Calculated properties

Au3Cu2 (C2/m), (001) face, slab thickness = 8.9 Å; HSE06 (remark: doubtful: the k-mesh, or the interpolation on it, may be too coarse); electronic DOS in a window of about ±0.2 eV centered on the Fermi energy 0.208 states/eV per atom